First-principles data

## BeSiN2 (P-4m2)
derived from r2SCAN, and from the RPA on the lowest face (on RPBE's orbitals, with r2SCAN's relaxation) results
Griffith critical stress intensity factor from the random-phase approximation: 1.61 MPa √m